First-principles data

Within TPSSh, KGdS2 (R-3m) is found to have a largest spin moment on one atom of 6.749 μB.